First-principles data

We ran r²SCAN on the 193Ir Mössbauer effect in BGe₂Ir₂Sr₂ (C2/m, No. 12) and found that its chemical isomer shift of Ir relative to iridium metal is 0.83 mm/s.
When Ag₂FO₃V (P2₁/c, No. 14) is calculated with r²SCAN, the Ag 4d electron count per atom (filled states) is 9.9, the mean energy of the filled silver 4d states measured from the valence band edge is -1.70 eV, the V 3d electron count per atom (filled states) is 2.9, the mean energy of the filled vanadium 3d states measured from the valence band edge is -4.24 eV, the O 2p electron count per atom (filled states) is 4.8 and the mean energy of the filled oxygen 2p states measured from the valence band edge is -3.62 eV.
When BaLaAgS3 (Pnma) is calculated with r2SCAN+rVV10, the effective hole mass along the crystallographic c axis is 0.76 m_e, the hole effective mass along the b axis is 1.4 m_e and the hole effective mass along [100] is 2.0 m_e.
We ran HSE on CrO₆SnSr₂ (C2/m, No. 12) and found that its maximum absolute site-projected moment within Cr spheres is 1.69 μB.
When P₂RbS₆Sc (Fdd2, No. 43) is calculated with r2SCAN+rVV10, the electron effective mass m* is 4.20 m_e.
When MgCu2-type Pt₂Yb is calculated with r²SCAN, the elastic constant C11 is 238 GPa, the elastic constant C12 is 126 GPa and the elastic constant C44 is 86.7 GPa.
When Te₃V (P2₁/m, No. 11) is calculated with r2SCAN+rVV10, the plasma energy is 1.38 eV, the rms electron group velocity at EF is 2.13 ×10⁵ m/s, the λ × ρ0 is 59.2 ×10⁻¹⁶ Ω m², the lowest Drude plasma frequency is 0.83 eV, the Drude plasma energy (maximum over directions) is 1.72 eV and the best-axis ρλ is 40.7 ×10⁻¹⁶ Ω m².
When MgSe₂Zn (P3m1, No. 156) is calculated with r²SCAN, the effective mass of holes in the a–b plane is 1.6 m_e and the effective hole mass along the crystallographic c axis is 1.7 m_e.
We ran r²SCAN on CaGaRhZn₂ (Imm2, No. 44) and found that its closest Rh–Ga contact distance is 2.48 angstrom, its smallest zinc–zinc separation d_min is 2.50 angstrom and its closest Ca–Zn contact distance is 3.10 angstrom.
When C12H12I2N2Zn (C2/c) is calculated with r2SCAN+rVV10 shifted to the HSE06 gap, the refractive index extrapolated to infinite wavelength is 1.87, the ε_inf is 3.50, the refractive index at a wavelength of 589 nm is 1.94, the birefringence Δn at long wavelengths is 0.265, the birefringence at a wavelength of 589 nm is 0.329 and the Vd is 16.
When Ba2EuPaO6 (P21/c) is calculated with r²SCAN, the depth of the other spin channel's band edge below the valence band maximum is 0.71 eV and the E_CBM(opposite spin) − E_CBM is 2.62 eV.
When Ga₅MnZr (P4/mmm, No. 123) is calculated with r²SCAN, the Vzz at the Zr nucleus is -2.91 ×10²¹ V/m², the ηQ(Zr) is 0.00, the Zr NQCC (absolute value) is 12.4 MHz, the highest NQR transition frequency for Zr is 3.72 MHz, the Vzz at the Mn nucleus is 1.94 ×10²¹ V/m² and the ηQ(Mn) is 0.00.
When MoO₆ScW (P-31c, No. 163) is calculated with r2SCAN+U shifted to the HSE06 gap, the n(E ⊥ c) at 589 nm is 2.84 and the index of refraction for c-polarized light (589 nm) is 2.81.
When Ag4TeS (Imma) is calculated with r²SCAN, the DOS(EF) is 0.012 per eV per atom.
We ran r²SCAN on Cu₄Ge (Imma, No. 74) and found that its Cu 3d electron count per atom (filled states) is 9.8, its barycentre of the filled part of the Cu 3d band referenced to the Fermi energy is -3.27 eV, its Ge 4s electron count per atom (filled states) is 1.6, its barycentre of the filled part of the Ge 4s band referenced to the Fermi energy is -9.10 eV, its Ge 4p electron count per atom (filled states) is 3.4 and its barycentre of the filled part of the Ge 4p band referenced to the Fermi energy is -4.22 eV.
We ran r2SCAN+rVV10 shifted to the HSE06 gap on PrFe(CN)₆·4H₂O (Cmcm, No. 63) and found that its refractive index extrapolated to infinite wavelength is 1.64, its ε_inf is 2.68, its refractive index at a wavelength of 589 nm is 1.66, its birefringence Δn at long wavelengths is 0.023, its birefringence at a wavelength of 589 nm is 0.027 and its Vd is 33.
When TiCo2Ga5 (I4/mmm) is calculated with r²SCAN, the ratio of absorption cross-section to particle volume for a small sphere suspended in water at wavelengths of 400 to 700 nm is 12 μm²/μm³ and the ratio of absorption cross-section to particle volume for a small sphere suspended in water at wavelengths of 700 to 1350 nm is 4.0 μm²/μm³.
When BaCaO₈Se₂ (R-3, No. 148) is calculated with HSE, the calculated smallest direct gap is 6.09 eV and the calculated E_gap with SO coupling is 6.08 eV.
When Cu₂FeI₄ (I-42m, No. 121) is calculated with r2SCAN+U+rVV10, the VB1–VB2 splitting in the spin channel of the VBM is 0.01 eV.
When ZnInGaO4 (Cmcm) is calculated with r²SCAN, the Zn 3d electron count per atom (filled states) is 9.9, the mean energy of the filled zinc 3d states measured from the valence band edge is -4.63 eV, the In 5s electron count per atom (filled states) is 0.5, the mean energy of the filled indium 5s states measured from the valence band edge is -5.24 eV, the In 5p electron count per atom (filled states) is 0.7 and the mean energy of the filled indium 5p states measured from the valence band edge is -3.62 eV.
We ran r²SCAN on In7Ga5 (Pmm2) and found that its product of resistivity and electron mean free path along the least favourable axis is 10.4 ×10⁻¹⁶ Ω m².
When Fr2AgBr4 (I4/mmm) is calculated with r2SCAN+rVV10, the Vzz at the Fr nucleus is 1.60 ×10²¹ V/m², the ηQ(Fr) is 0.00, the Vzz at the Ag nucleus is -4.55 ×10²¹ V/m² and the ηQ(Ag) is 0.00.
We ran r2SCAN+rVV10 on C₁₈H₂₀N₄NiO₆ (P-1, No. 2) and found that its C 2p electron count per atom (filled states) is 2.7, its mean energy of the filled carbon 2p states measured from the valence band edge is -5.47 eV, its O 2p electron count per atom (filled states) is 4.8 and its mean energy of the filled oxygen 2p states measured from the valence band edge is -4.49 eV.
When HoCuPb (P63mc) is calculated with r²SCAN, the K0 is 79 GPa.
We ran r2SCAN+SOC on CrO₈STi (P1, No. 1) and found that its band gap Eg including spin-orbit coupling (r2SCAN) is 2.00 eV.
When Cu2Mn3Ti(PO4)6 (P1) is calculated with r2SCAN+U, the Cu 3d electron count per atom (filled states) is 9.2, the mean energy of the filled copper 3d states measured from the valence band edge is -4.07 eV, the Mn 3d electron count per atom (filled states) is 4.8, the mean energy of the filled manganese 3d states measured from the valence band edge is -3.94 eV, the Ti 3d electron count per atom (filled states) is 1.9 and the mean energy of the filled titanium 3d states measured from the valence band edge is -4.63 eV.
When La₆Mg₂₃Sb (Fm-3m, No. 225) is calculated with r²SCAN, the reflectance dip wavelength is 410 nm and the reflectance at the local minimum of the reflection spectrum is 55 %.
We ran r²SCAN on PRhSc (Pnma, No. 62) and found that its mean interband ε″ (800–2500 nm) is 18.
When Al₆Co₅Ni (Cmmm, No. 65) is calculated with r²SCAN, the Vzz at the Ni nucleus is -1.42 ×10²¹ V/m², the ηQ(Ni) is 0.03, the Ni NQCC (absolute value) is 5.54 MHz and the highest NQR transition frequency for Ni is 2.77 MHz.
We ran r²SCAN on Pd₅Pt (C2/m, No. 12) and found that its net magnetization is 0.40 μ_B/atom.
We ran r²SCAN on Ta3Zn4 (I4/mmm) and found that its 5d-projected local density of states at the Fermi level per eV per tantalum atom is 0.69 and its 3d-projected local density of states at the Fermi level per eV per zinc atom is 0.009.
We ran r²SCAN on D03 Mg₃Y (Fm-3m, No. 225) and found that its ε2^inter(3 eV) is 13 and its ε2^inter(5 eV) is 3.9.